First-principles data

Si27C18O45H54 supercell representing low-k OSG (SiCOH) with 2 terminal methyls per 3 Si, reaction Si-O + HF → Si-F + H-O of one molecule with one Si-O bond, r(Si–O) = 1.64 Å, θ(Si–O–Si) = 134°, one bond selected for low E_product, attacked Si CN = 3 (O) + 1 (C), leaving O CN = 2 (Si) by r2SCAN+rVV10 (remark: this method missed its lab check on reaction energies; the glass is a bond-switching model) → ΔrG at 25 °C and gas partial pressures of 1 bar each -0.31 eV, ΔrG at 400 °C and gas partial pressures of 1 bar each 0.23 eV, ΔrG at 900 °C and gas partial pressures of 1 bar each 0.93 eV